Computed values

extra O atom at an interstitial site near the amorphous HfO2/amorphous SiO2 interface, 6.0 Å into the amorphous HfO2 from interface 1, bonded to 2 O at charge +2, bonded to 3 Hf at charge -2 / HSE (remark: one site in one model; includes a wider rearrangement of the stack; the defect moves or rebonds away from this site; not converged with the cell's size; its depth differs with its charge; this method missed its lab check) / ε(0/-2) − E_VBM, a-HfO2: 1.47 eV / trap level (0/-2) below E_C of a-HfO2: 4.08 eV / ε(0/-2) − E_VBM, a-SiO2: 2.20 eV / trap level (0/-2) below E_C of a-SiO2: 5.27 eV